First-principles data

| crystal | space group | functional | result |
|---|---|---|---|
| Ba3PdCd3 | Imm2 | PBEsol | formation energy per atom -0.36 eV atom⁻¹ |
| strontium platinum silicide SrPtSi | P213 | r2SCAN | magnetic moment 0.00 μ_B/atom |
| rhodium aluminum bismuth arsenide RhAl15Bi8As8 | C2 | r2SCAN+rVV10 | formation energy per atom -0.21 eV atom⁻¹ |
| Li2ZrN2 | P-3m1 | r2SCAN+rVV10 | formation energy per atom -1.35 eV atom⁻¹ |